crystal & symmetry & case & theory & result & measured \\
\hline
monoclinic Li2H2OS & Pm, monoclinic & - & PBE+D3(BJ) & lattice parameter a 3.428 Å; b lattice parameter 3.596 Å; unit-cell edge length c 5.118 Å; theoretical density 1.694 g/cm^3; ⟨dNN⟩ 1.415 Å; β (conventional cell) 96.36 degrees & - \\
Ti2Sn3S5Se5 & P3m1 & +3% biaxial strain in the (0001) plane & PBE+D3(BJ) & lattice parameter a 3.753 Å; unit-cell edge length c 28.48 Å; theoretical density 4.813 g/cm^3; ⟨dNN⟩ 2.603 Å; minimum first-shell distance around S 2.467 Å; distance from sulfur to the furthest atom in its first coordination sphere 2.613 Å & - \\
rhombohedral Sc2In2AlN5 & R3m, rhombohedral & (0001) in-plane biaxial strain of -1.2% & PBEsol & lattice parameter a 3.123 Å; unit-cell edge length c 38.88 Å; theoretical density 6.317 g/cm^3; ⟨dNN⟩ 2.199 Å; minimum first-shell distance around In 2.271 Å; distance from indium to the furthest atom in its first coordination sphere 2.309 Å & - \\
tetragonal InBi & P4/nmm, tetragonal & (001) in-plane biaxial strain of +0.5% & PBE & lattice parameter a 4.995 Å; unit-cell edge length c 4.980 Å; theoretical density 8.654 g/cm^3; ⟨dNN⟩ 3.172 Å; minimum first-shell distance around In 3.172 Å; distance from indium to the furthest atom in its first coordination sphere 3.922 Å & unstrained InBi (anti-PbO type, P4/nmm): a = 5.005, c = 4.771 Å \\